transition-state theory on rev-vdW-DF2//r2SCAN+rVV10 gives the ligand transfer F* + GaCl3 → Cl* + GaFCl2, which hands Cl to a top Si atom (originally bonded to 3 O and 1 F) on amorphous SiO2 with 4.1 F/nm² (A = 1.45 nm² per surface cell) (remark: r2SCAN+rVV10 missed its lab check on barriers; one patch of a glass that a learned potential made; the products lie above the transition state; the surface is metastable, as it has a lower form) a log10 of the rate per empty site in s⁻¹ for gas-phase reactant at 1 Torr crossing the barrier at 150 °C of -8.0, a log10 of the rate per empty site in s⁻¹ for gas-phase reactant at 1 Torr crossing the barrier at 250 °C of -6.3, a log10 of the rate per empty site in s⁻¹ for gas-phase reactant at 1 Torr crossing the barrier at 350 °C of -5.2, a log10 of the unimolecular rate constant in s⁻¹ at 150 °C, adsorbed state to transition state of -2.4, a log10 of the unimolecular rate constant in s⁻¹ at 250 °C, adsorbed state to transition state of 0.3 and a log10 of the unimolecular rate constant in s⁻¹ at 350 °C, adsorbed state to transition state of 2.2.